Calculations on orthorhombic Fe4Co5Al3 (Imm2, #44) with LDA (remark: doubtful: it includes the strain energy of another functional's geometry) yield a formation energy referenced to the Fm-3m phases of Fe3Al and Co3Al of -110.2 meV atom⁻¹.